First-principles data

When Mg at the hcp Ru Σ7 (21-30)[0001] symmetric tilt GB (segregation site: most compressed Ru, boundary area per solute atom = 0.61 nm²) is calculated with r2SCAN meta-GGA (remark: this method missed its lab check), the ΔE_seg (bulk Ru substitutional reference, negative = exothermic segregation) is -0.55 eV.